Simulation summary

formula; symmetry; system; functional; lattice thermal conductivity [W m⁻¹ K⁻¹]; kL (no isotope scattering) [W m⁻¹ K⁻¹]; lattice contribution to the thermal conductivity with 100 nm grains [W m⁻¹ K⁻¹]; lattice component of thermal diffusivity [mm²/s]; constant-volume heat capacity [MJ/(m³ K)]; mode-heat-capacity-weighted average anharmonic linewidth as a percentage of frequency
AgCoF5; C2/c; 300 K; r2SCAN+U; 2.1; 2.1; 1.9; 0.79; 2.59; 5.9